First-principles data

r²SCAN gives Zr3Mn2Zn in P4/mmm (remark: doubtful: it includes the strain energy of another functional's geometry) an energy of formation of -0.02 eV/atom.
r²SCAN gives a (100)-oriented AuNb2 surface in P4/nmm (d_slab = 5.0 Å) a mean distance to the nearest neighbour of 2.688 Å, a distance between the film's outermost nuclei of 3.601 Å and a shortest distance between two atoms of 2.506 Å.
PET-OMat-S (machine-learned potential) predicts that Co substituting for Ge in hexagonal GeSb4Te7 in P-3m1 (1 in 4) (remark: doubtful: it includes the strain energy of another functional's geometry) has a substitution energy of 0.91 eV.
GGA-PBEsol predicts that La2Pd5PtSi in Cm has a density of states within about 0.4 eV of the Fermi level of 0.391 states/eV per atom.
HSE predicts that a vanadium-for-tantalum substitution (next to 12 Co) in Co8RhTa3 in P2/m (1/6 substitution) has a substitution energy of 0.83 eV.
PET-OMat-S (machine-learned potential) gives Co5FeMn6 in Immm (remark: without LO-TO splitting) a top optical phonon of 292 cm-1.
HSE predicts that a (100)-oriented AsYZr surface in P4/nmm (d_slab = 4.1 Å) has a calculated band gap of 0.00 eV.
GGA-PBEsol gives neutral interstitial tin in Hf5Sn3 in P63/mcm (in the hafnium-rich limit, using a cell of 32 atoms) (remark: doubtful) a defect formation energy of 0.84 eV.
HSE predicts that a (010)-oriented C4TaW2Zr surface in P21/m (d_slab = 7.8 Å) has a calculated band gap of 0.00 eV.
SevenNet-l3i5 (machine-learned potential) gives Hf3N in P6322 a volume of 17.4 Å³/atom.
TM predicts that a gadolinium-for-yttrium substitution in Fe3SiY2 in P63/mmc (1/12 substitution) has a density of states within about 0.4 eV of the Fermi level of 0.838 states/eV per atom, a spin polarisation near the Fermi level of -26.36 %, a net spin moment of the cell of 32.86 μB and a largest spin moment on one atom of 6.667 μB.
r²SCAN predicts that a tungsten-for-titanium substitution in OScTi in P4/nmm (1/8 substitution) has a density of states within about 0.4 eV of the Fermi level of 0.707 states/eV per atom.